{"formula": "Ni-Cu compound NiCu3", "sg": "#47", "xc": "DFT (LDA)", "remark": "doubtful", "density of states within about 0.2 eV of the Fermi level [states/eV per atom]": 0.500}
{"formula": "Al-V compound AlV", "sg": "#187", "case": "(11-20) facet, t_film = 8.2 Å", "xc": "DFT-PBE", "density of states within about 0.2 eV of the Fermi level [states/eV per atom]": 1.171}
{"formula": "tetragonal Zr2Fe", "case": "(101) facet, t_film = 10.4 Å", "xc": "DFT (r2SCAN)", "density of states within about 0.2 eV of the Fermi level [states/eV per atom]": 1.045}
{"formula": "BiPd", "sg": "P63/mmc", "xc": "PW91", "density of states within about 0.2 eV of the Fermi level [states/eV per atom]": 0.472, "mean Fermi velocity [10⁵ m/s]": 8.656}
{"formula": "Ge3C", "sg": "#186", "xc": "DFT-PBEsol", "density of states within about 0.2 eV of the Fermi level [states/eV per atom]": 0.183}
{"formula": "hexagonal FeSe", "sg": "#194", "case": "(10-10) facet, t_film = 13.3 Å", "xc": "DFT-PBE", "density of states within about 0.2 eV of the Fermi level [states/eV per atom]": 1.096, "spin polarisation near the Fermi level [%]": -38.33, "largest spin moment on one atom [μB]": 2.693}
{"formula": "W4Mo", "sg": "R-3m", "case": "(0001) surface, 9.1 Å film", "xc": "PW91", "density of states within about 0.2 eV of the Fermi level [states/eV per atom]": 0.720}
{"formula": "cobalt palladium silicide CoPdSi2", "sg": "#4", "xc": "DFT-PBE", "density of states within about 0.2 eV of the Fermi level [states/eV per atom]": 0.448}
{"formula": "tantalum tungsten nitride TaWN2", "sg": "#31", "case": "(100) facet, t_film = 6.1 Å", "xc": "DFT-PBEsol", "density of states within about 0.2 eV of the Fermi level [states/eV per atom]": 0.341}
{"formula": "W-Ta compound W2Ta", "sg": "#164", "xc": "LDA (VWN)", "density of states within about 0.2 eV of the Fermi level [states/eV per atom]": 0.443, "mean Fermi velocity [10⁵ m/s]": 7.424}
{"formula": "ordered InTe0.5Se0.5", "case": "(110)-cut slab, parent-cubic {100} orientation, with a thickness of about 9 Å", "xc": "DFT-PBE", "density of states within about 0.2 eV of the Fermi level [states/eV per atom]": 0.433}
{"formula": "Nb-W compound NbW2", "sg": "#139", "case": "(100) facet, t_film = 8.0 Å", "xc": "DFT-PBEsol", "density of states within about 0.2 eV of the Fermi level [states/eV per atom]": 1.004}
{"formula": "Mn-Bi compound MnBi", "sg": "#194", "case": "(11-20) facet, t_film = 4.1 Å", "xc": "DFT (LDA)", "remark": "doubtful", "density of states within about 0.2 eV of the Fermi level [states/eV per atom]": 0.682}
{"formula": "δ-Al3Ni2", "case": "(0001) facet, t_film = 4.9 Å", "xc": "PBE+D2", "remark": "doubtful", "density of states within about 0.2 eV of the Fermi level [states/eV per atom]": 0.398}
{"formula": "Cu3Al", "sg": "Pmmn", "case": "(001) surface, 9.0 Å film", "xc": "PBE+D4", "density of states within about 0.2 eV of the Fermi level [states/eV per atom]": 0.310}
{"formula": "Mn-V compound MnV", "sg": "#221", "case": "(110) facet, t_film = 12.1 Å", "xc": "DFT-PBE", "remark": "doubtful", "density of states within about 0.2 eV of the Fermi level [states/eV per atom]": 0.801}
{"formula": "Ru-Co compound Ru3Co", "sg": "#12", "case": "(001) facet, t_film = 9.1 Å", "xc": "DFT (LDA)", "density of states within about 0.2 eV of the Fermi level [states/eV per atom]": 1.590, "spin polarisation near the Fermi level [%]": 0.21, "largest spin moment on one atom [μB]": 0.618}
{"formula": "Heusler LuCu2In", "case": "(110) facet, t_film = 9.1 Å", "xc": "DFT-PBEsol", "density of states within about 0.2 eV of the Fermi level [states/eV per atom]": 0.501}
{"formula": "MnCoPd2", "sg": "Pmmm", "xc": "DFT (r2SCAN)", "density of states within about 0.2 eV of the Fermi level [states/eV per atom]": 0.711, "mean Fermi velocity [10⁵ m/s]": 3.722, "spin polarisation near the Fermi level [%]": -62.47, "largest spin moment on one atom [μB]": 4.023}
{"formula": "niobium vanadium nitride NbVN2", "sg": "#156", "case": "(11-20) facet, t_film = 6.2 Å", "xc": "DFT-PBE", "remark": "doubtful", "density of states within about 0.2 eV of the Fermi level [states/eV per atom]": 0.398}
{"formula": "cerium cobalt silicide CeCo2Si2", "sg": "#139", "xc": "DFT-PBEsol", "remark": "doubtful", "density of states within about 0.2 eV of the Fermi level [states/eV per atom]": 1.168}
{"formula": "lanthanum silver copper silicide La2AgCuSi2", "sg": "#187", "case": "(11-20) facet, t_film = 8.5 Å", "xc": "DFT-PBEsol", "density of states within about 0.2 eV of the Fermi level [states/eV per atom]": 0.624}
{"formula": "C54 TiSi2", "sg": "#70", "case": "(001) facet, t_film = 8.5 Å", "xc": "DFT-PBEsol", "density of states within about 0.2 eV of the Fermi level [states/eV per atom]": 0.732}
{"formula": "YNi2Ge2", "sg": "I4/mmm", "xc": "DFT-PBE", "density of states within about 0.2 eV of the Fermi level [states/eV per atom]": 0.677}
{"formula": "tantalum nitride TaN", "case": "(11-20)-cut slab, ~7 Å thick", "xc": "DFT-PBE", "density of states within about 0.2 eV of the Fermi level [states/eV per atom]": 0.522}
{"formula": "Ca2Y2CAs2", "sg": "#187", "xc": "DFT-PBEsol", "remark": "doubtful", "density of states within about 0.2 eV of the Fermi level [states/eV per atom]": 0.109}
{"formula": "scandium vanadium silicide ScVSi4", "sg": "#22", "case": "(110) facet, t_film = 6.2 Å", "xc": "DFT-PBE", "density of states within about 0.2 eV of the Fermi level [states/eV per atom]": 0.688}
{"formula": "dhcp Al", "case": "(0001) facet, t_film = 7.1 Å", "xc": "DFT-PBEsol", "density of states within about 0.2 eV of the Fermi level [states/eV per atom]": 0.389}
{"formula": "B2 ScAg", "sg": "#221", "case": "(110) facet, t_film = 14.4 Å", "xc": "DFT-PBE", "density of states within about 0.2 eV of the Fermi level [states/eV per atom]": 1.019}
{"formula": "Ru-Ni compound RuNi", "sg": "#166", "case": "(10-10) facet, t_film = 5.2 Å", "xc": "DFT-PBEsol", "density of states within about 0.2 eV of the Fermi level [states/eV per atom]": 1.894}
{"formula": "Si2CGe", "sg": "#156", "xc": "DFT-PBE", "density of states within about 0.2 eV of the Fermi level [states/eV per atom]": 0.187}
{"formula": "W-Mo compound W2Mo", "sg": "#12", "case": "(100) facet, t_film = 19.1 Å", "xc": "DFT (LDA)", "density of states within about 0.2 eV of the Fermi level [states/eV per atom]": 0.763}